Computed values

r2SCAN meta-GGA predicts that BePdS2 in P-4m2 has a ρ of 4.49 g/cm3, an energy above the convex hull of competing phases of 11 meV per atom and an E_coh of 4.29 eV/atom.
r²SCAN+rVV10 gives Bi6O4S5 in I4/mmm a ρ of 8.06 g/cm3, an energy above the convex hull of competing phases of 6 meV per atom and an E_coh of 3.69 eV/atom.
r²SCAN+rVV10 gives HfMoSb4 in Cm a ρ of 9.24 g/cm3, an E_coh of 4.24 eV/atom and a density of states at the Fermi energy of 0.075 per eV per atom.
r2SCAN meta-GGA gives Na3Li2IO6 in C2/m a ρ of 3.64 g/cm3, an energy above the convex hull of competing phases of 13 meV per atom and an E_coh of 3.59 eV/atom.
r²SCAN+rVV10 predicts that K3RhH4F10 in P-1 has a ρ of 2.94 g/cm3, an energy above the convex hull of competing phases of 19 meV per atom and an E_coh of 3.73 eV/atom.
r2SCAN meta-GGA gives TaMoS in P4/nmm a ρ of 9.96 g/cm3, an E_coh of 6.07 eV/atom and a density of states at the Fermi energy of 0.731 per eV per atom.
As measured, Bi2O2(TeO3) (Aem2) has a density of 7.78 g/cm³ (smirnite, specific gravity). r²SCAN+rVV10 predicts that smirnite (Bi2O2(TeO3)) has a ρ of 7.97 g/cm3, an energy above the convex hull of competing phases of -14 meV per atom and an E_coh of 4.06 eV/atom.
r²SCAN+D4 predicts that Ga3AsO6 in P-3 has a ρ of 5.56 g/cm3 and an energy above the convex hull of competing phases of 28 meV per atom.
r2SCAN meta-GGA predicts that ScOI in P21/c has a ρ of 4.40 g/cm3, an energy above the convex hull of competing phases of 6 meV per atom and an E_coh of 5.51 eV/atom.
r²SCAN+rVV10 predicts that K3AuO in Pm-3m has a ρ of 3.95 g/cm3, an energy above the convex hull of competing phases of 31 meV per atom and an E_coh of 2.69 eV/atom.
r²SCAN+rVV10 predicts that TlLaSe2 in P63/mmc has a ρ of 6.56 g/cm3, an energy above the convex hull of competing phases of 0 meV per atom and an E_coh of 4.64 eV/atom.
r²SCAN+rVV10 gives Pb2SbI in R-3m a ρ of 7.74 g/cm3, an energy above the convex hull of competing phases of -24 meV per atom and an E_coh of 2.94 eV/atom.